Calculated properties

Calculations on Pd2Ge (space group Pnma) with DFT-PBEsol yield a ΔEf of -0.6 eV atom⁻¹. Calculations on B1-molybdenum mononitride (space group Fm-3m) with PET-MAD-S 1.6 (machine-learned potential) yield a ΔEf of -0.1 eV atom⁻¹. As measured, MoN (phase not stated) has a formation enthalpy of -70 kJ/mol. Calculations on HfSiC2 (space group P3m1) (ordered P3m1 structure with 12% unlike-atom pairs) with DFT-PBE yield a ΔEf of -0.2 eV atom⁻¹. With DFT-PBE, we obtain for TaNbN2 (space group P3m1) (remark: doubtful: it includes the strain energy of another functional's geometry) a ΔEf of -0.8 eV atom⁻¹.